Simulation summary

Ca-Mg-Au-Al compound Ca₂Mg₃Au₂Al in Cm by r²SCAN → elastic constant (C11) 70.9 GPa, elastic constant (C12) 43.8 GPa, elastic constant (C13) 27.2 GPa, elastic constant (C22) 69.0 GPa, elastic constant (C23) 50.3 GPa, elastic constant (C33) 80.1 GPa